Computed values

rev-vdW-DF2 predicts that solid Ga(C5H11N)Cl3 (C5H11N has SMILES C1CCNCC1) (molecular crystal, space group P-1, 2 formula units per primitive cell) has a mean Ga-Cl bond length of 2.184 Å, a mean Ga-N bond length of 2.000 Å, a shortest intermolecular Cl-H contact of 2.33 Å, a shortest intermolecular Cl-N contact of 3.35 Å, a shortest intermolecular Cl-C contact of 3.64 Å and a shortest intermolecular Ga-Cl contact of 4.30 Å.

rev-vdW-DF2 gives Ga<sub>2</sub>Cl<sub>4</sub>H<sub>2</sub>(cr) (C2/c phase, molecular solid, 2 formula units in each primitive cell) a mean Ga-Cl bond length of 2.296 Å, a shortest intermolecular Cl-Cl contact of 3.59 Å, a shortest intermolecular H-H contact of 2.43 Å, a shortest intermolecular Cl-H contact of 3.09 Å and a shortest intermolecular Ga-Cl contact of 3.25 Å.

rev-vdW-DF2 predicts that solid Ga(py)Cl2H (P-1 phase, molecular solid, 4 formula units in each primitive cell) has a mean Ga-Cl bond length of 2.216 Å, a mean Ga-N bond length of 2.014 Å, a shortest intermolecular Cl-H contact of 2.70 Å, a shortest intermolecular C-C contact of 3.36 Å, a shortest intermolecular Cl-C contact of 3.41 Å and a shortest intermolecular Ga-Ga contact of 4.05 Å.

rev-vdW-DF2 gives solid Ga2(NEt2)2(tBu)2Cl2 (molecular solid, space group: P-1, formula units per primitive cell: 1) a mean Ga-Cl bond length of 2.245 Å, a mean Ga-C bond length of 2.006 Å, a mean Ga-N bond length of 2.036 Å, a shortest intermolecular H-H contact of 2.29 Å, a shortest intermolecular Cl-H contact of 2.91 Å and a shortest intermolecular Cl-C contact of 3.57 Å.

rev-vdW-DF2 predicts that solid Ga(C3H9Sb)Cl3 (C3H9Sb has SMILES [CH3][Sb]([CH3])[CH3]) (molecular crystal, space group Pnma, 4 formula units per primitive cell) has a mean Ga-Cl bond length of 2.209 Å, a mean Ga-Sb bond length of 2.641 Å, a shortest intermolecular Sb-Cl contact of 3.80 Å, a shortest intermolecular Cl-H contact of 2.79 Å, a shortest intermolecular Cl-C contact of 3.58 Å and a shortest intermolecular Ga-Cl contact of 3.96 Å.